At the MS0 level, Co₃Pd (P6̄m2) (FM state) shows an electronic density of states near the Fermi level (within about 0.2 eV) of 0.676 states/eV per atom, an average electron speed at the Fermi level of 3.925 10⁵ m/s, a degree of spin polarisation around EF of -50.25 % and a maximum local spin moment of 1.948 Bohr magnetons.
According to HSE06, HfTi2Ta2N5 (R-3m) (on the lattice of HfTi2Mo2N5) (remark: doubtful) has an electronic density of states near the Fermi level (within about 0.2 eV) of 0.294 states/eV per atom.